Computed values

## orthorhombic antimony(III) selenide (Pnma), Br substitutional on Se, on the 4c site with 3 Sb neighbours at a mean 2.76 Å
DD-RSH-CAM results
d<sub>min</sub>(Br–Sb), q = +1: 2.90 Å
distance of the Br atom from the lattice site, charge +1: 0.11 Å
d<sub>min</sub>(Br–Sb), q = -1: 2.86 Å
distance of the Br atom from the lattice site, charge -1: 0.13 Å